Relaxed structures from a DFT study of NH2 adsorbed on bare TiC(100)

They can include metastable forms and reference structures, such as a clean host or a free molecule. Learned potentials proposed many of the starting structures, and made any amorphous part.

A slab (C52H2NTi52), relaxed in r2SCAN+rVV10 with the first 52 atoms held:
107
Lattice="11.0156 0 0 0 11.0156 0 0 0 24" pbc="T T F"
C 0 0 5
Ti 2.118 0.424 5
C 4.237 0.847 5
Ti 6.355 1.271 5
C 8.473 1.695 5
Ti 10.592 2.118 5
C 1.695 2.542 5
Ti 3.813 2.966 5
C 5.931 3.389 5
Ti 8.05 3.813 5
C 10.168 4.237 5
Ti 1.271 4.66 5
C 3.389 5.084 5
Ti 5.508 5.508 5
C 7.626 5.931 5
Ti 9.745 6.355 5
C 0.847 6.779 5
Ti 2.966 7.203 5
C 5.084 7.626 5
Ti 7.203 8.05 5
C 9.321 8.473 5
Ti 0.424 8.897 5
C 2.542 9.321 5
Ti 4.66 9.745 5
C 6.779 10.168 5
Ti 8.897 10.592 5
Ti 0 0 7.16
C 2.118 0.424 7.16
Ti 4.237 0.847 7.16
C 6.355 1.271 7.16
Ti 8.473 1.695 7.16
C 10.592 2.118 7.16
Ti 1.695 2.542 7.16
C 3.813 2.966 7.16
Ti 5.931 3.389 7.16
C 8.05 3.813 7.16
Ti 10.168 4.237 7.16
C 1.271 4.66 7.16
Ti 3.389 5.084 7.16
C 5.508 5.508 7.16
Ti 7.626 5.931 7.16
C 9.745 6.355 7.16
Ti 0.847 6.779 7.16
C 2.966 7.203 7.16
Ti 5.084 7.626 7.16
C 7.203 8.05 7.16
Ti 9.321 8.473 7.16
C 0.424 8.897 7.16
Ti 2.542 9.321 7.16
C 4.66 9.745 7.16
Ti 6.779 10.168 7.16
C 8.897 10.592 7.16
Ti 2.116 0.429 9.299
C 4.238 0.853 9.318
Ti 6.355 1.274 9.293
C 8.474 1.698 9.321
Ti 10.589 2.126 9.289
C 1.693 2.547 9.323
Ti 3.814 2.967 9.293
C 5.93 3.392 9.319
Ti 8.047 3.813 9.293
C 10.169 4.236 9.322
Ti 1.272 4.659 9.295
C 3.388 5.087 9.32
Ti 5.509 5.507 9.292
C 7.623 5.931 9.317
Ti 9.747 6.352 9.299
C 0.845 6.788 9.325
Ti 2.965 7.199 9.299
C 5.087 7.628 9.317
Ti 7.191 8.047 9.284
C 9.325 8.476 9.328
Ti 0.428 8.873 9.293
C 2.537 9.322 9.329
Ti 4.671 9.749 9.284
C 6.775 10.172 9.318
Ti 8.897 10.597 9.297
C 0.003 11.005 9.343
Ti 11.006 0.054 11.401
Ti 4.242 0.861 11.394
Ti 8.467 1.703 11.4
Ti 1.699 2.552 11.403
Ti 5.931 3.393 11.397
Ti 10.159 4.238 11.394
Ti 3.398 5.085 11.394
Ti 7.621 5.929 11.395
Ti 0.856 6.735 11.448
Ti 5.085 7.626 11.393
Ti 9.253 8.475 11.366
Ti 2.605 9.347 11.367
Ti 6.774 10.178 11.393
C 2.127 0.437 11.499
C 6.355 1.279 11.502
C 10.59 2.119 11.52
C 3.815 2.972 11.504
C 8.046 3.816 11.502
C 1.27 4.664 11.505
C 5.509 5.511 11.502
C 9.725 6.352 11.503
C 2.984 7.208 11.5
C 7.195 8.057 11.502
C 4.665 9.755 11.502
C 8.887 10.601 11.502
C 0.419 8.915 11.728
N 0.559 8.183 13.019
H 10.743 8.135 13.605
H 1.338 8.463 13.613

A slab (C52H2NTi52), relaxed in rev-vdW-DF2 with the first 52 atoms held:
107
Lattice="11.0101 0 0 0 11.0101 0 0 0 23.988" pbc="T T F"
C 0 0 4.997
Ti 2.117 0.424 4.997
C 4.235 0.847 4.997
Ti 6.352 1.27 4.997
C 8.469 1.694 4.997
Ti 10.587 2.117 4.997
C 1.694 2.541 4.997
Ti 3.811 2.965 4.997
C 5.928 3.387 4.997
Ti 8.046 3.811 4.997
C 10.163 4.235 4.997
Ti 1.27 4.658 4.997
C 3.387 5.082 4.997
Ti 5.505 5.505 4.997
C 7.622 5.928 4.997
Ti 9.74 6.352 4.997
C 0.847 6.776 4.997
Ti 2.965 7.199 4.997
C 5.082 7.622 4.997
Ti 7.199 8.046 4.997
C 9.316 8.469 4.997
Ti 0.424 8.893 4.997
C 2.541 9.316 4.997
Ti 4.658 9.74 4.997
C 6.776 10.163 4.997
Ti 8.893 10.587 4.997
Ti 0 0 7.156
C 2.117 0.424 7.156
Ti 4.235 0.847 7.156
C 6.352 1.27 7.156
Ti 8.469 1.694 7.156
C 10.587 2.117 7.156
Ti 1.694 2.541 7.156
C 3.811 2.965 7.156
Ti 5.928 3.387 7.156
C 8.046 3.811 7.156
Ti 10.163 4.235 7.156
C 1.27 4.658 7.156
Ti 3.387 5.082 7.156
C 5.505 5.505 7.156
Ti 7.622 5.928 7.156
C 9.74 6.352 7.156
Ti 0.847 6.776 7.156
C 2.965 7.199 7.156
Ti 5.082 7.622 7.156
C 7.199 8.046 7.156
Ti 9.316 8.469 7.156
C 0.424 8.893 7.156
Ti 2.541 9.316 7.156
C 4.658 9.74 7.156
Ti 6.776 10.163 7.156
C 8.893 10.587 7.156
Ti 2.121 0.423 9.291
C 4.232 0.846 9.313
Ti 6.351 1.271 9.286
C 8.464 1.695 9.311
Ti 10.582 2.127 9.277
C 1.692 2.542 9.31
Ti 3.812 2.965 9.286
C 5.926 3.386 9.312
Ti 8.042 3.811 9.287
C 10.159 4.232 9.311
Ti 1.272 4.647 9.278
C 3.387 5.079 9.31
Ti 5.504 5.503 9.286
C 7.619 5.929 9.314
Ti 9.734 6.351 9.29
C 0.845 6.778 9.319
Ti 2.968 7.201 9.291
C 5.082 7.622 9.314
Ti 7.192 8.044 9.283
C 9.325 8.472 9.334
Ti 0.445 8.896 9.293
C 2.533 9.314 9.319
Ti 4.659 9.74 9.288
C 6.77 10.162 9.316
Ti 8.887 10.585 9.29
C -0.001 11.006 9.319
Ti 10.984 0.061 11.358
Ti 4.233 0.854 11.386
Ti 8.457 1.699 11.387
Ti 1.693 2.541 11.386
Ti 5.924 3.387 11.389
Ti 10.153 4.23 11.385
Ti 3.389 5.076 11.387
Ti 7.614 5.923 11.392
Ti 0.845 6.709 11.357
Ti 5.08 7.614 11.387
Ti 9.265 8.46 11.392
Ti 2.583 9.325 11.439
Ti 6.766 10.167 11.395
C 2.111 0.441 11.501
C 6.345 1.273 11.503
C 10.576 2.123 11.5
C 3.807 2.965 11.501
C 8.038 3.811 11.501
C 1.263 4.649 11.501
C 5.502 5.502 11.502
C 9.73 6.342 11.502
C 2.967 7.179 11.503
C 7.197 8.044 11.518
C 4.655 9.739 11.504
C 8.879 10.595 11.5
C 0.405 8.888 11.721
N 1.127 9.024 13.018
H 1.178 8.183 13.608
H 0.844 9.809 13.619

A slab (C52H2NTi52), relaxed in vdW-DF2 with the first 52 atoms held:
107
Lattice="11.2415 0 0 0 11.2415 0 0 0 24.492" pbc="T T F"
C 0 0 5.103
Ti 2.161 0.433 5.103
C 4.324 0.864 5.103
Ti 6.485 1.297 5.103
C 8.647 1.73 5.103
Ti 10.809 2.161 5.103
C 1.73 2.594 5.103
Ti 3.891 3.027 5.103
C 6.053 3.459 5.103
Ti 8.215 3.891 5.103
C 10.376 4.324 5.103
Ti 1.297 4.755 5.103
C 3.459 5.188 5.103
Ti 5.621 5.621 5.103
C 7.782 6.053 5.103
Ti 9.945 6.485 5.103
C 0.864 6.918 5.103
Ti 3.027 7.351 5.103
C 5.188 7.782 5.103
Ti 7.351 8.215 5.103
C 9.512 8.647 5.103
Ti 0.433 9.079 5.103
C 2.594 9.512 5.103
Ti 4.755 9.945 5.103
C 6.918 10.376 5.103
Ti 9.079 10.809 5.103
Ti 0 0 7.307
C 2.161 0.433 7.307
Ti 4.324 0.864 7.307
C 6.485 1.297 7.307
Ti 8.647 1.73 7.307
C 10.809 2.161 7.307
Ti 1.73 2.594 7.307
C 3.891 3.027 7.307
Ti 6.053 3.459 7.307
C 8.215 3.891 7.307
Ti 10.376 4.324 7.307
C 1.297 4.755 7.307
Ti 3.459 5.188 7.307
C 5.621 5.621 7.307
Ti 7.782 6.053 7.307
C 9.945 6.485 7.307
Ti 0.864 6.918 7.307
C 3.027 7.351 7.307
Ti 5.188 7.782 7.307
C 7.351 8.215 7.307
Ti 9.512 8.647 7.307
C 0.433 9.079 7.307
Ti 2.594 9.512 7.307
C 4.755 9.945 7.307
Ti 6.918 10.376 7.307
C 9.079 10.809 7.307
Ti 2.165 0.428 9.489
C 4.321 0.864 9.511
Ti 6.484 1.298 9.477
C 8.641 1.732 9.508
Ti 10.804 2.173 9.467
C 1.727 2.598 9.508
Ti 3.892 3.028 9.476
C 6.05 3.458 9.508
Ti 8.211 3.89 9.477
C 10.373 4.318 9.508
Ti 1.3 4.743 9.468
C 3.459 5.186 9.507
Ti 5.621 5.618 9.478
C 7.779 6.054 9.512
Ti 9.94 6.488 9.486
C 0.862 6.925 9.522
Ti 3.029 7.356 9.489
C 5.191 7.784 9.514
Ti 7.343 8.212 9.474
C 9.526 8.65 9.539
Ti 0.459 9.084 9.455
C 2.583 9.509 9.519
Ti 4.758 9.945 9.481
C 6.912 10.374 9.515
Ti 9.075 10.804 9.487
C 0 11.233 9.522
Ti 11.21 0.069 11.595
Ti 4.324 0.877 11.616
Ti 8.631 1.736 11.616
Ti 1.732 2.595 11.617
Ti 6.05 3.459 11.619
Ti 10.366 4.316 11.615
Ti 3.463 5.184 11.617
Ti 7.776 6.044 11.623
Ti 0.862 6.842 11.594
Ti 5.192 7.771 11.618
Ti 9.457 8.637 11.636
Ti 6.908 10.383 11.627
C 2.155 0.453 11.727
C 6.477 1.299 11.732
C 10.797 2.163 11.73
C 3.887 3.028 11.729
C 8.206 3.89 11.729
C 1.288 4.75 11.731
C 5.618 5.617 11.729
C 9.934 6.47 11.724
C 3.031 7.329 11.729
Ti 2.652 9.523 11.689
C 4.748 9.943 11.735
C 9.061 10.82 11.722
C 7.353 8.214 11.753
C 0.403 9.073 12.04
N 1.188 9.226 13.322
H 1.25 8.396 13.914
H 0.923 10.011 13.919

A slab (C52H2NTi52), relaxed in RPBE with the first 52 atoms held:
107
Lattice="11.1137 0 0 0 11.1137 0 0 0 24.2136" pbc="T T F"
C 0 0 5.045
Ti 2.137 0.428 5.045
C 4.275 0.855 5.045
Ti 6.412 1.282 5.045
C 8.548 1.71 5.045
Ti 10.686 2.137 5.045
C 1.71 2.565 5.045
Ti 3.847 2.992 5.045
C 5.984 3.419 5.045
Ti 8.122 3.847 5.045
C 10.258 4.275 5.045
Ti 1.282 4.702 5.045
C 3.419 5.129 5.045
Ti 5.557 5.557 5.045
C 7.694 5.984 5.045
Ti 9.832 6.412 5.045
C 0.855 6.839 5.045
Ti 2.992 7.267 5.045
C 5.129 7.694 5.045
Ti 7.267 8.122 5.045
C 9.404 8.548 5.045
Ti 0.428 8.976 5.045
C 2.565 9.404 5.045
Ti 4.702 9.832 5.045
C 6.839 10.258 5.045
Ti 8.976 10.686 5.045
Ti 0 0 7.224
C 2.137 0.428 7.224
Ti 4.275 0.855 7.224
C 6.412 1.282 7.224
Ti 8.548 1.71 7.224
C 10.686 2.137 7.224
Ti 1.71 2.565 7.224
C 3.847 2.992 7.224
Ti 5.984 3.419 7.224
C 8.122 3.847 7.224
Ti 10.258 4.275 7.224
C 1.282 4.702 7.224
Ti 3.419 5.129 7.224
C 5.557 5.557 7.224
Ti 7.694 5.984 7.224
C 9.832 6.412 7.224
Ti 0.855 6.839 7.224
C 2.992 7.267 7.224
Ti 5.129 7.694 7.224
C 7.267 8.122 7.224
Ti 9.404 8.548 7.224
C 0.428 8.976 7.224
Ti 2.565 9.404 7.224
C 4.702 9.832 7.224
Ti 6.839 10.258 7.224
C 8.976 10.686 7.224
Ti 2.14 0.426 9.38
C 4.272 0.854 9.4
Ti 6.411 1.283 9.372
C 8.543 1.712 9.398
Ti 10.681 2.148 9.363
C 1.708 2.567 9.397
Ti 3.848 2.993 9.371
C 5.981 3.418 9.398
Ti 8.118 3.847 9.372
C 10.255 4.271 9.398
Ti 1.285 4.69 9.364
C 3.42 5.127 9.397
Ti 5.557 5.554 9.372
C 7.691 5.985 9.402
Ti 9.827 6.413 9.378
C 0.853 6.844 9.409
Ti 2.995 7.27 9.38
C 5.131 7.695 9.402
Ti 7.261 8.119 9.37
C 9.416 8.552 9.425
Ti 0.451 8.98 9.361
C 2.555 9.401 9.409
Ti 4.704 9.832 9.375
C 6.834 10.257 9.404
Ti 8.972 10.683 9.379
C 0 11.107 9.409
Ti 11.085 0.066 11.465
Ti 4.274 0.864 11.488
Ti 8.535 1.716 11.488
Ti 1.711 2.566 11.488
Ti 5.981 3.419 11.491
Ti 10.248 4.269 11.487
Ti 3.423 5.124 11.488
Ti 7.686 5.977 11.495
Ti 0.853 6.767 11.464
Ti 5.131 7.685 11.489
Ti 9.353 8.54 11.504
Ti 6.83 10.263 11.497
C 2.131 0.448 11.611
C 6.405 1.285 11.616
C 10.676 2.141 11.613
C 3.844 2.993 11.613
C 8.114 3.847 11.613
C 1.275 4.694 11.614
C 5.554 5.553 11.614
C 9.822 6.399 11.611
C 2.997 7.245 11.613
C 7.269 8.12 11.633
Ti 2.611 9.413 11.55
C 4.698 9.831 11.616
C 8.961 10.697 11.609
C 0.41 8.972 11.901
N 1.173 9.121 13.18
H 1.245 8.289 13.773
H 0.912 9.91 13.778
